Simulation summary

1. SrPb2Te3 [P-3m1]: r2SCAN meta-GGA formation energy -1.00 eV per atom
2. SrCu2As2 [P4/nmm]: DFT-LDA (remark: doubtful: it includes the strain energy of another functional's geometry) formation energy -0.57 eV per atom
3. CsRb3Pd2H4 [Amm2]: DFT (PBEsol) formation energy -0.22 eV per atom
4. Tl2ReCl2Br4 [C2/m]: SCAN+rVV10 (remark: not the ground state; doubtful: it includes the strain energy of another functional's geometry) formation energy -0.89 eV per atom
5. KInH [R-3m]: DFT (PBEsol) formation energy -0.18 eV per atom
6. FeRhNi2 [P4/mmm]: HSE06 hybrid DFT (remark: doubtful: it includes the strain energy of another functional's geometry) formation energy -0.28 eV per atom
7. Sr2Pd2Ag [P4/mbm]: SevenNet-l3i5 (machine-learned potential) formation energy -0.49 eV per atom
8. Mg3ZnSi4N8 [C2]: r2SCAN meta-GGA formation energy -1.29 eV per atom
9. Sr4Zn2N2AsP [Pm]: r2SCAN meta-GGA formation energy -0.98 eV per atom
10. SrPbCuO2F2 [Cmcm]: HSE06 hybrid DFT (remark: doubtful: it includes the strain energy of another functional's geometry) formation energy -2.01 eV per atom
11. MnNiS4 [C2/m], 2D form, thickness 1 layer: HSE06 hybrid DFT (remark: doubtful: it includes the strain energy of another functional's geometry) formation energy -0.40 eV per atom
12. monoclinic LaTaO4 [P21/c]: SevenNet-l3i5 (machine-learned potential) formation energy -3.25 eV per atom
13. Mg12Sc [I4/mmm]: SevenNet-0 (machine-learned potential) formation energy 0.04 eV per atom
14. Y3Au4Ga2 [C2/m]: MACE-MPA-0 (machine-learned potential) formation energy -0.82 eV per atom
15. La8PdSn2 [C2/m]: r2SCAN meta-GGA (remark: doubtful: it relaxed to a cell whose proportions differ from the given one's by over 8%) formation energy -0.53 eV per atom
16. SrTa2O6 [C2/m]: OFR2 formation energy -3.06 eV per atom